Calculated properties

- borophosphosilicate glass (BPSG) with 3 B and 2 P atoms per 14 Si atoms (Si$_{28}$B$_{6}$P$_{4}$O$_{75}$ cell), reaction B-O + CH3OH → B-OCH3 + H-O of one molecule with one B-O bond, at one 1.35 Å bond selected for low product energy, attacked B coordinated by 3 O, leaving O by 1 B and 1 Si, B–O–Si angle 155°: r2SCAN+rVV10 (remark: this method missed its lab check on reaction energies; the glass is a bond-switching model; other bonds change too) ΔE$_{r}$ with respect to the isolated gas molecule and the empty glass host (exothermic if < 0) -0.95 eV
- H:InP(001)-2×2, reaction In(CH3)3(g) + H* → In(CH3)2* + CH4(g) (exchange with a surface group; the molecule's C atom bonds to the surface group's H atom, and the rest of the molecule stays on the surface) at a surface P atom, 1.39 nm² periodic cell with one H atom on every dimer: RPBE//r2SCAN+rVV10 (remark: not checked against measurements) energy of the separated products relative to the separated reactants, at the best site found -1.08 eV, energy of reaction from isolated reactants to adsorbed products, before any product desorbs -1.00 eV, E$_{des}$ of the gaseous product -0.16 eV
- reaction Zr(C$_{2}$H$_{5}$)I$_{3}$(a) + H(a) → ZrI$_{3}$(a) + C$_{2}$H$_{6}$(a) on Al-terminated (110) D0₂₃-ZrAl$_{3}$: r2SCAN+rVV10//rev-vdW-DF2 (remark: this method puts whole depositions too far uphill) Δ$_{r}$E for separately adsorbed species 0.16 eV
- dissociation of adsorbed N$_{2}$H$_{4}$ into adsorbed NH$_{2}$NH and H on CH$_{2}$CHCH$_{2}$-precovered Rh(211) (2.8 CH$_{2}$CHCH$_{2}$ per nm²), periodic surface cell of 1.07 square nanometres: RPBE//rev-vdW-DF2 (remark: not checked against measurements; the layer rearranges into a higher form than its reference, and a lower one may exist) Δ$_{r}$E for separately adsorbed species -0.01 eV